RuNi3Ge2Si2 (Pm) was studied in MACE-MPA-0 (machine-learned potential), where its compression modulus equals 152 GPa.

Cs2AuCuO2 (C2/m) was studied in MACE-MPA-0 (machine-learned potential), where its compression modulus equals 18 GPa.

Mg3Hg4S2Se5 (R3m) was studied in PET-OMAD-S (machine-learned potential), where its compression modulus equals 50 GPa.

Fe7Co (C2/m) was studied in EAM (force field), where its compression modulus equals 175 GPa.

ordered In0.5Al0.5As0.5P0.5 (Pmn2_1) (on the lattice of InGaAsP) was studied in PET-OMat-S (machine-learned potential), where its compression modulus equals 61 GPa.

cubic ZnSe was studied in rev-vdW-DF2, where its compression modulus equals 59 GPa. As measured, it has a bulk modulus of 62 GPa (zincblende, ultrasonic).

Within PET-OMat-S (machine-learned potential), ZrNb5CN5 (P3m1) is found to have a compression modulus of 297 GPa.

Within DFT (PBEsol), fluorite-type CoSi2 is found to have a compression modulus of 189 GPa. Experimentally, CoSi2 (Fm-3m) has a bulk modulus of 158 GPa (298 K, 660 Å film on Si(100), from fitted C11 and C12, Brillouin scattering).